Simulation summary

At the r²SCAN level, a Ga atom (bonded to 4 O; 2.83 Å from the defect) at an O vacancy (charge +2; the missing O was bonded to 1 In and 2 Ga; nearest metals In at 2.5 Å, Ga at 2.6 Å, Ga at 2.8 Å, Zn at 3.3 Å and Zn at 3.3 Å) in low-density amorphous structure of InGaZnO4 at 4.75 grams per cubic centimetre (remark: not checked against measurements; a learned potential made the glass; without the cell's charged background, about 0.2 eV higher per unit of positive charge; with the core hole its sign may differ) shows a Ga 1s XPS binding energy shift (initial-state approximation) referenced to the mean of all Ga sites in the defect-free film of 0.54 eV and an initial-state Ga 1s core-level binding energy shift relative to the same atom in the defect-free structure of 0.42 eV.